Simulation summary

## diffusion of the pair of substitutional Al and a vacancy on Ti sites along the Σ5 (310)[001] symmetric tilt grain boundary in rock-salt TiN
DFT-PBEsol results
remark: not checked against measurements
segregation energy of the defect from the TiN lattice interior (negative = trapped at the boundary): -0.24 eV